Calculated properties

r²SCAN + spin-orbit coupling gives Al3 Zr2 (space group Fdd2, orthorhombic) (relaxed using the r2SCAN functional, c the shortest axis and b the longest) a specific Sharvin conductance, (111) plane of 0.429 ×10¹⁵ S/m².

scalar-relativistic Hartree-Fock gives an isolated neutral Na–Hf atom pair (lowest-energy electronic solution found, head-on encounter, energy as ECM) (remark: not checked against measurements; lacks spin-orbit coupling, which matters here) a r_min at 1 eV of 2.526 angstrom, a r_min at 3 eV of 2.046 angstrom, a r_min at 10 eV of 1.618 angstrom, a r_min at 30 eV of 1.304 angstrom and a r_min at 100 eV of 0.986 angstrom.

r²SCAN on r²SCAN+rVV10 geometries gives reacted MoOCl4 (split into Cl2MoO (on Co) and 2 × Cl (on Co)) on clean (0001) surface of cobalt (at a coverage of 1.19/nm²) (remark: other products may be lower) a WF after adsorption of 5.13 eV.

optB88-vdW//r²SCAN+rVV10 gives the reaction O-H* + AlH3(NMe3) → O-AlH2(NMe3)* + H2 (AlH3(NMe3) = trihydrido(trimethylamine)aluminium) on methylated amorphous SiO2 (a model of SiOCH), with 2.8 Si-CH3 and 1.4 OH per nm² (1.45 nm² cell) (remark: r2SCAN+rVV10 missed its lab check on barriers; one patch of a glass that a learned potential made; the slab may have a lower form) an Ea from the adsorbed state of 0.56 eV and a transition-state level, with the zero of energy at the separated reactants of -0.39 eV.

r²SCAN-D4//PBE0-D3(BJ) gives the gas-phase reaction PH2(OiPr) → PH2(OH) + propene (remark: not checked against measurements) a ΔH‡_298K for a single step of 211.8 kJ/mol.

ωB97X-D3(BJ) predicts that gaseous ZnI (name: zinc monoiodide) has a Hirshfeld charge on Zn of 0.27 e, a Hirshfeld charge on I of -0.27 e, a Hirshfeld spin population on the Zn atom of 0.79 and a Hirshfeld spin population on the I atom of 0.21.

rev-vdW-DF2 predicts that the reaction Ru(Me-amd)2(CO)2* + O* → Ru(CH3NC(CH3)NCH2)(Me-amd)(CO)2* + OH* on Ru(10-15) (Me-amd: N,N'-dimethylacetamidinate) (remark: this method missed its lab check) has an E_act vs. separately adsorbed reactants of 1.93 eV.

r²SCAN-D4//ωB97X-D3(BJ) gives the gas-phase dissociative electron attachment e⁻ + CoCl2(PMe3) → CoCl2⁻ + PMe3 (remark: not checked against measurements) a thermodynamic threshold (T = 0 K) of -1.04 eV.

HSE06-D3//r²SCAN+rVV10 predicts that O2 adsorbed on OH-terminated amorphous InGaZnO4 (6.9 OH nm⁻²) (intact molecule, surface coverage 0.86 nm^-2) (remark: not checked against measurements; one small patch, and a learned potential made the glass; the surface is metastable, as it has a lower form) has an adsorption energy E_ads (negative = exothermic) of -0.11 eV.

ωB97M-V/SMD//B3LYP-D4 gives Nb–O bond cleavage in NbO(OH)2-ONbO(OH)2 (a cluster model of Nb2O5) by HCl in aqueous solution (3 extra explicit H2O, [preassociated etchant] = 1 M, via initial coordination of the entering group to the metal) (remark: this method missed its lab check; the metal has fewer neighbors than in many solids, so may react far more easily than its film; the metal may hold too few waters; ωB97M-V's barriers on metals are below measured ones; forms with a further bridge, which can be much lower, were left out) an activation free energy at 25 °C (largest rise from the reactants or any earlier minimum) of 58.9 kJ/mol and a log10 of the Eyring rate constant per bond (s⁻¹) at 25 °C and 1 M preassociated etchant of 2.5.

r²SCAN+rVV10 gives a free-standing (10-10) film of 12 cation layers cut from α (corundum, R-3c) Al2O3 (indexed on a 4.8 × 4.8 × 13.0 Å cell, with 3 × (O replaced by 2 F) on each face per 62 Å² cell) (remark: not checked against measurements) a surface stress σs parallel to the 4.75 Å side of the cell (+ tensile, − compressive) of -1.84 N/m, a surface stress component perpendicular to the 4.75 Å axis (positive in tension) of 0.02 N/m and a magnitude of the surface shear stress along the 4.75 Å cell edge of 0.01 N/m.

rev-vdW-DF2 predicts that the band of the wag of AsH2 bonded to Si (one mode per cell) at the reacting site after the step AsH3(g) → AsH2* + H* (at neighbouring atoms of two dimers in one row (bare Si and bare Ge)) on clean 2×1-reconstructed Si(001) surface (2.4 nm² per periodic cell) (remark: the product may have lower forms) has a harm. freq. of 570 cm⁻¹.

transition-state theory on r²SCAN+rVV10 predicts that the reaction O-H* + RuCp2 → O-Ru(C5H5)* + CpH (RuCp2 = bis(cyclopentadienyl)ruthenium) on amorphous TiO2 with 4.1 OH per nm² (1.46 nm² cell, gas at 10 Pa) (remark: this method missed its lab check on sticking probabilities; one patch of a glass that a learned potential made) has a log10 of the net rate per site in s⁻¹ at 150 °C, ignoring competing reactions of -8.1, a log10 of the net rate per site in s⁻¹ at 250 °C, ignoring competing reactions of -6.7, a log10 of the net rate per site in s⁻¹ at 350 °C, ignoring competing reactions of -5.7 and a log10 of the net rate per site in s⁻¹ at 450 °C, ignoring competing reactions of -5.0.

r²SCAN-D4/SMD//B3LYP-D4 predicts that the cleavage of the Si–H bond in the Si(GeH3)(OH)2–H cluster model of SiGe by OH⁻ in aqueous solution (microsolvated by 3 extra waters, 1 mol/L etchant, associative route) (remark: this method missed its lab check; the change with temperature is unreliable) has a decadic logarithm of the Eyring–Polanyi rate per bond in s⁻¹ at 80 °C with etchant at 1 mol dm⁻³ of 5.4.

r²SCAN+rVV10 predicts that a Pbcn ZrO2 (111) slab in vacuum (5 cation layers) (indexing cell 5.0 Å × 5.6 Å × 5.2 Å, O-to-NH substitution density of 2 per 48 Å² per side) (remark: not checked against measurements; the Pbcn crystal isn't quite a minimum; it may have no barrier to the lower form; sensitive to the arrangement of H; only metastable; the k-mesh can miss a band edge) has an electron affinity from the bulk CBM, averaged over both surfaces of 2.12 eV.

ωB97M-V//ωB97X-D3(BJ) gives FeO(g) + e⁻ → Fe(g) + O⁻(g) (remark: not checked against measurements) a thermodynamic threshold (T = 0 K) of 2.34 eV.

HISS predicts that a Si-centred dangling bond with mixed Si₂Ge back-bonding in HfO2/SiO2/Si0.5Ge0.5(001) strained to Si (0.6 Å deep in Si0.5Ge0.5 from interface 4, the bottom (001) face of Si0.5Ge0.5 in contact with SiO2) (remark: one site in one model; the same calculation in HSE06 failed its lab check on Si and SiC) has an effective correlation energy U (negative for negative-U behavior), charge state 0 of 0.95 eV.

harmonic transition-state theory on optB88-vdW//rev-vdW-DF2 predicts that the H-transfer step from adsorbed CHNH2 to the Mo(111) surface, CHNH2* → CHNH* + H* (remark: the same calculation in rev-vdW-DF2 missed its lab check on barriers) has a lg(k_fwd/s⁻¹) at 200 °C of 7.2, a lg(k_fwd/s⁻¹) at 300 °C of 8.3, a lg(k_fwd/s⁻¹) at 400 °C of 9.1 and a log10 of the reverse rate constant in s⁻¹ at 300 °C, per site at unit coverages of 1.4.

ωB97M-V//ωB97X-D3(BJ) predicts that the reaction InCl3(PH3)(g) + e⁻ → InCl2(PH3)⁻(g) + Cl(g) (remark: not checked against measurements) has a thermodynamic threshold (T = 0 K) of 0.90 eV.

HSE06 on r²SCAN geometries gives a Ga atom (neighbours O at 1.84, 1.85, 1.88 and 1.94 Å; nearest metal Ga at 2.69 Å; 4.61 Å from the defect) at an O vacancy (charge +1; the missing O was bonded to 3 Ga; nearest metals Ga at 2.0 Å, Ga at 2.4 Å, Ga at 2.5 Å, Ga at 3.1 Å and Zn at 3.5 Å) in amorphous Ga-Zn oxide (Ga:Zn = 5:1) (remark: a learned potential made the glass; this form is never the stable one in HSE06) a spin-up minus spin-down s-electron count in the atomic PAW sphere of 0.004 electrons, an α minus β p-electron population in the atom's PAW sphere of 0.002 electrons and a d spin density integrated over the atom's PAW sphere of 0.001 electrons.

LAK on r²SCAN geometries predicts that a Ga atom (bonded to 4 O; 2.58 Å from the defect) at an O vacancy (charge +2; the missing O was bonded to 2 In and 2 Ga; nearest metals In at 2.2 Å, Ga at 2.4 Å, In at 2.5 Å, Ga at 2.6 Å and Ga at 3.4 Å) in amorphous indium gallium oxide with an atomic In:Ga ratio of 3:1 (remark: such values missed their lab check; a learned potential made the glass; includes a lasting rearrangement of the glass) has a ⁷¹Ga quadrupolar coupling constant C_Q of 22.4 MHz.

ωB97M-V/SMD//B3LYP-D4 predicts that the second transition state in the aqueous cleavage of the In-O bond of In(OH)2(H2O)-OGa(OH)2(H2O) (a cluster model of an oxide of In, Ga, Zn or Sn, such as IGZO or ITO) by HCl (3 further explicit waters, etchant at 1 mol/L, its parts already together, a path on which the metal first binds the new group; at this point: In-O breaks) has a Wiberg bond order between the central In and the leaving O of 0.07, a net atomic charge of the indium centre from intrinsic atomic orbitals of 1.48 e and an intrinsic atomic orbital (IAO) charge of the departing oxygen of -0.88 e.

HISS gives a V_O centre in the near-interface region of Al2O3 on cation-terminated In0.5Ga0.5As(001) (0.8 Å into the amorphous Al2O3 from interface 2, the lower cation-terminated (001) face of In0.5Ga0.5As against Al2O3, at a site bonded to 1 Al + 1 Ga + 1 In) (remark: one site in one model; a metastable level in HSE06; includes a wider rearrangement of the stack; a lower structure may be missing; the same calculation in HSE06 missed its lab check) an energy of the +2/+1 transition level relative to the valence-band edge of In0.5Ga0.5As of 0.52 eV.

transition-state theory with Eckart tunneling on PBE0-D3(BJ)//ωB97X-D3(BJ) gives the gas-phase abstraction ZrCl4 + CH3 → ZrCl3 + CH3Cl (remark: not checked against measurements) a decadic logarithm of the reaction rate constant in cm³ per molecule per second at 100 °C in the high-pressure limit of -25.7, a decadic logarithm of the reaction rate constant in cm³ per molecule per second at 200 °C in the high-pressure limit of -22.1, a decadic logarithm of the reaction rate constant in cm³ per molecule per second at 300 °C in the high-pressure limit of -20.0 and a decadic logarithm of the reaction rate constant in cm³ per molecule per second at 400 °C in the high-pressure limit of -18.6.